DFT results

| Formula | System | Functional | Remark | Result |
|---|---|---|---|---|
| NH2/NH-terminated β-Si3N4(0001) (6.0 NH2/nm², 6.0 NH/nm²) | etch step (*N)2(*NH)SiF + H2O(g) → (*N)2SiF(OH)···*NH2 (H2O adding across the Si-N back bond (to *NH); biaxially strained by +4%), cell area 1.62 nm² | transition-state theory on HSE06-D3(BJ)//r2SCAN+rVV10 with a ωB97M-V cluster correction | r2SCAN+rVV10 missed its lab check on barriers | log10 of the reaction rate per free site in s⁻¹ from the gas phase at 1 Torr and 25 °C -18.6; log10 of the reaction rate per free site in s⁻¹ from the gas phase at 1 Torr and 250 °C -10.0; log10 of the reaction rate per free site in s⁻¹ from the gas phase at 1 Torr and 600 °C -5.3; log10 of the rate constant in s⁻¹ for reaction from the adsorbed state at 25 °C -15.3; log10 of the rate constant in s⁻¹ for reaction from the adsorbed state at 250 °C -4.3; log10 of the rate constant in s⁻¹ for reaction from the adsorbed state at 600 °C 1.6 |
| Mo(NH2)Br4* → MoBr4* + NH2* on the Mo/N-terminated β-Mo2N(001) surface | - | r2SCAN+rVV10//rev-vdW-DF2 | this method puts whole depositions too far uphill; may include the slab's own magnetism | ΔE of reaction with adsorbates at infinite separation -0.51 eV |
| the gas-phase ligand exchange Rh(CH2CHCH2)3 + Si2H6 → RhH(CH2CHCH2)2 + CH2CHCH2SiH2SiH3 | - | ωB97M-V//ωB97X-D3(BJ) | not checked against measurements | enthalpy change of the reaction at 298 K 23.7 kJ mol⁻¹; reaction Gibbs free energy (T = 100 °C, p = 1 bar) 7.4 kJ mol⁻¹; reaction Gibbs free energy (T = 200 °C, p = 1 bar) 3.8 kJ mol⁻¹; reaction Gibbs free energy (T = 300 °C, p = 1 bar) 0.3 kJ mol⁻¹; reaction Gibbs free energy (T = 400 °C, p = 1 bar) -3.0 kJ mol⁻¹ |
| Cu self-diffusion along the coincidence interface of Cu(111) with Si-terminated 3C-SiC(111) | surface cell ratio 13:9, misorientation 13.9°, ε1 = -1.4% and ε2 = -1.4% in SiC | r2SCAN meta-GGA | this method missed its lab check; an idealized interface | Em of the Cu vacancy along [-101] 0.63 eV; Em of the Cu vacancy along [1-21] 0.63 eV; Em(Cu_i) along [-101], self-interstitial 0.62 eV; Em(Cu_i) along [1-21], self-interstitial 0.62 eV |
| β-ZrF4 (100) facet | reaction Zr* + F* + Hdmae(g) → Zr(dmae)* + HF(g) (dmae = 2-dimethylaminoethoxide) at a top Zr atom (originally bonded to 6 F), 1.54 nm² supercell | HSE06-D3(BJ)//r2SCAN+rVV10 | not checked against measurements | ligand uptake energy (negative = exothermic) -1.07 eV |
| the gas-phase dissociative ionization e⁻ + Ru(chd)(CO) → Ru(chd) + CO⁺ + 2 e⁻ | chd: 1,3-cyclohexadiene | ωB97M-V//ωB97X-D3(BJ) | not checked against measurements | thermochemical onset at 0 K 16.32 eV |
| an O vacancy holding one H in amorphous InGaZnO4 | mean over 3 sites with 2 In + 1 Ga + 1 Zn around the site | HSE06 hybrid DFT | a learned potential made the glass; not checked against measurements; the RPA puts such levels lower in energy; leaves out sites that trap nothing; some of its traps are shallow in r2SCAN, and may ionise in a larger cell | charge-state transition level (-1/+1) under the CBM -0.61 eV; Ec − E(+1/-1), both charge states taken after any downhill hop -0.61 eV |
| reactant complex of the gas-phase abstraction Ti(N(CH3)2)4 + H → Ti(CH3NCH2)(N(CH3)2)3 + H2 | multiplicity: doublet | ωB97M-V//ωB97X-D3(BJ) | not checked against measurements | enthalpy change from the free reactants at 298 K -24.3 kJ mol⁻¹ |